Simulation summary

Calculations on a C atom (bonded to 2 H, C and Zn; C-C 1.53 Å, C-Zn 1.96 Å) of intact adsorbed ZnEt2 on fluorinated m-HfO2(-111) at a coverage of 18.3 F atoms nm⁻² (adsorbed at an areal density of 0.76/nm²) with HSE06 ΔSCF on r2SCAN+rVV10 geometries (remark: its lab check passed, but had no case like this; the surface is metastable, as it has a lower form; a bond of the surface opens) yield a C 1s binding energy (referenced to the vacuum level of the adsorbate-free surface, calibrated to one measured line) of 289.68 eV. With r2SCAN ΔSCF on r2SCAN+rVV10 geometries, we obtain for a C atom (in a molecule with no bond to the surface; bonded to 2 H, N and C) of intact adsorbed (3-aminopropyl)triethoxysilane on (101)-oriented α-cristobalite SiO2 with surface concentrations of 2.4 × 10¹⁴ OSi(CH3)3/cm² and 2.4 × 10¹⁴ OH/cm² (adsorbed at an areal density of 0.61/nm²) (remark: its lab check passed, but had no case like this; one of several forms of this termination) a C 1s binding energy (referenced to the vacuum level of the adsorbate-free surface, calibrated to one measured line) of 290.44 eV. With RPBE ΔSCF on r2SCAN+rVV10 geometries, we obtain for a C atom (bonded to 3 H and N; one of 4 alike) of intact adsorbed W(NtBu)2(NMe2)2 on adsorbate-free Ru (0001) facet (adsorbed at an areal density of 0.63/nm²) (remark: its lab check passed, but had no case like this; partly dissociated, with a bond stretched by over 18%; at best metastable, as a reacted form is lower) a BE(C 1s) relative to the Fermi edge with single-line experimental calibration of 285.25 eV. With PBEsol ΔSCF on r2SCAN+rVV10 geometries, we obtain for a C atom (bonded to 3 H and N; one of 4 alike) of intact adsorbed Mo(NtBu)2(NMe2)2 on adsorbate-free Mo (110) facet (adsorbed at an areal density of 0.65/nm²) (remark: its lab check passed, but had no case like this; at best metastable, as a reacted form is lower) a BE(C 1s) relative to the Fermi edge with single-line experimental calibration of 285.37 eV. With PBEsol ΔSCF on r2SCAN+rVV10 geometries, we obtain for a C atom (bonded to 3 H and C; one of 4 alike) of intact adsorbed Zr(NEtMe)4 on hydroxyl-covered monoclinic ZrO2(-111) with a bridging OH density of 4.5 × 10¹⁴ cm⁻² (adsorbed at an areal density of 0.75/nm²) (remark: its lab check passed, but had no case like this; a bond of the surface opens) a C 1s binding energy (referenced to the vacuum level of the adsorbate-free surface, calibrated to one measured line) of 289.39 eV. With HSE06 ΔSCF on r2SCAN+rVV10 geometries, we obtain for a C atom (in C3H7O; bonded to 3 H and C; one of 2 alike) of reacted AlMe2(OiPr) (split into Al (on N), 2 × CH3 (on Si) and C3H7O (on Si)) on clean β-Si3N4(0001) surface (adsorbed at an areal density of 0.67/nm²) (remark: its lab check passed, but had no case like this; the surface is metastable, as it has a lower form; other products may be lower) a C 1s binding energy (referenced to the vacuum level of the adsorbate-free surface, calibrated to one measured line) of 289.83 eV.